SrCa3Ge4 in No. 8, +1% uniaxial strain along [100] by PBEsol → lowest optical phonon at the zone centre (negative if imaginary) 84.26 cm⁻¹
ScCuSe2 in P-421m, on the lattice of ScCuS2 by MACE-MPA-0 (machine-learned potential) → lowest optical phonon at the zone centre (negative if imaginary) 66.21 cm⁻¹